Computed values

According to r2SCAN meta-GGA, NTa3Zr3 [Fd-3m, cubic] has an atomic volume of 18.0 Å^3/atom.

At the Boltzmann equation in r²SCAN+U+rVV10, with Cl's mass set to 79.9 level, ScCrCl6 [P-31c] (temperature: 300, mass of: Cl, mass: 79.9) (remark: without scattering by spins) shows a directionally averaged κ_L at 300 K from the r2SCAN+U phonon BTE with one element's mass altered of 2.41 W m⁻¹ K⁻¹, a lattice thermal conductivity along the most conductive direction at 300 K from the Boltzmann transport equation (r2SCAN+U, atomic mass of one element changed) of 3.31 W m⁻¹ K⁻¹, a lattice thermal conductivity along the least conductive direction at 300 K (BTE, r2SCAN+U, atomic mass of one element modified) of 0.61 W m⁻¹ K⁻¹, a max/min anisotropy of κ_lat at 300 K from the r2SCAN+U phonon BTE with mass substitution on one element of 5.41, an average isotopically pure lattice thermal conductivity at 300 K (BTE, r2SCAN+U, atomic mass of one element modified) of 2.45 W m⁻¹ K⁻¹ and a lattice thermal conductivity along the a axis at 300 K from the Boltzmann transport equation using r²SCAN+U, with the mass of one element altered of 3.31 W m⁻¹ K⁻¹.

At the r²SCAN+rVV10 level, MoO5Sn2 [P2_1/c, monoclinic] shows a net magnetic moment μ of 0.00 μ_B/atom.

At the r²SCANh level, BiCaLaO6Sr [P2_1, monoclinic] (remark: without LO-TO splitting) shows a maximum zone-center phonon frequency (no LO-TO splitting) of 634 cm-1.

According to r²SCAN with independent particles and HSE06's gap, Al2AsCuSe2 [I-4m2, tetragonal] has a polarization anisotropy of the absorption onset of 0.33 eV and a high-frequency dielectric constant ε_∞ in the independent-particle approximation of 6.74.

According to a fit to the RPA's screening (on r²SCAN's bands), K2O4W [C2/m, monoclinic] has a screening wavenumber of 1.36 Å⁻¹.

In the lab, MoP (P-6m2) shows a density of 7.34 g/cm³. According to r2SCAN meta-GGA, MoP [Pnma, orthorhombic] has a ρ of 7.25 g/cm^3, an energy above the convex hull of competing phases of 99 meV/atom, a cohesive energy of the solid of 5.11 eV per atom and a D(E_F) of 0.47 per eV per atom.

According to Boltzmann equation in the hybrid HSE06, GeO9V3 [P42_12, tetragonal] (temperature: 300) (remark: without scattering by spins) has a HSE06 lattice thermal conductivity κ_lat at 300 K, averaged over x, y and z of 3.3 W m⁻¹ K⁻¹, a lowest directional lattice thermal conductivity at 300 K from the Boltzmann transport equation with HSE06 of 3.18 W m⁻¹ K⁻¹ and a ratio of largest to smallest principal lattice thermal conductivity at 300 K from the phonon Boltzmann equation at the HSE06 level of 1.10.

According to r2SCAN meta-GGA, AuBaGeZn2 [I4mm, tetragonal] has a formation energy of -0.51 eV per atom.

At the r2SCAN meta-GGA level, ZnTiNb2O8 [P2] shows a K_0 of 182 GPa.

According to r2SCAN meta-GGA, Ag2GeIn2S6 [Cc, monoclinic] has a net magnetic moment μ of 0.00 μ_B/atom.

At the derived from displacements and Berry phases for the dielectric response (r²SCAN+U) level, CuGd2LaO6 [P-1, triclinic] shows a frequency of the softest polar mode of 117 cm-1.

At the optB88-vdW level, Nb4H3Se2S6 [P63/mmc] shows a formation energy of -0.93 eV per atom.

According to r2SCAN meta-GGA, a (100) slab of N3TaV2 [C2/m, monoclinic] has an E_surf of 2.22 J/m².

At the r2SCAN meta-GGA level, AgLi2Sn [F-43m, cubic] shows a net magnetic moment μ of 0.00 μ_B/atom.

According to r²SCAN+U, Fe13O30Ti7 [P1, triclinic] has a net magnetic moment μ of 0.24 μ_B/atom.